Compound & Space group & System & Functional & Remark & Result \\
\hline
P$_{3}$O$_{7}$ & Cc, monoclinic & - & r2SCAN+rVV10 & - & G-modulus 23 GPa; Young's modulus 59 GPa \\
MnYbSiO$_{5}$ & P-1, triclinic & - & r2SCAN meta-GGA & the magnetic order is undecided & maximum on-site magnetic moment 3.12 μB; J$_{s}$ 0.07 T; energy change from FM to the most stable non-FM ordering -11 meV per magnetic atom \\
SrCa$_{2}$RuH$_{8}$ (strontium calcium ruthenium hydride) & P-3m1, trigonal & - & r2SCAN meta-GGA & - & compression modulus 40 GPa \\
Cu$_{5}$NbO$_{4}$ (copper niobium oxide) & P1, triclinic & - & r2SCAN meta-GGA & the magnetic order is undecided & maximum on-site magnetic moment 0.58 μB; J$_{s}$ 0.04 T; magnitude of the spin polarization at the Fermi level 12 %; energy change from FM to the most stable non-FM ordering -26 meV per magnetic atom \\
manganochromite (Cr$_{2}$MnO$_{4}$) & - & - & r2SCAN meta-GGA & - & formation energy from the elements -2.35 eV per atom \\
Y3NiO6 & R-3 & - & r2SCAN+U & the magnetic order is undecided & net magnetic moment μ 0.10 Bohr magnetons per atom \\
Sr2FeAuS4 & Pmc21 & - & r2SCAN meta-GGA & - & calculated smallest direct band-gap energy E$_{g}$,dir 0.24 eV \\
Ti$_{3}$SiO$_{8}$ & P2$_{1}$/c, monoclinic & - & r2SCAN+U & - & compression modulus 246 GPa \\
Zr$_{3}$TiN$_{5}$ (zirconium titanium nitride) & Cm, monoclinic & - & r2SCAN meta-GGA & - & atomic volume 12.5 Å³ per atom \\
SrBa$_{2}$SeO$_{6}$ & Fm-3m, cubic & - & r2SCAN meta-GGA & - & compression modulus 116 GPa \\
MnZr$_{3}$N$_{5}$ (manganese zirconium nitride) & P1, triclinic & - & r2SCAN meta-GGA & - & net magnetic moment μ 0.00 Bohr magnetons per atom \\
La2MgSiO6 & R-3 & (01-15) surface & r2SCAN meta-GGA & - & surface formation energy 1.46 J/m² \\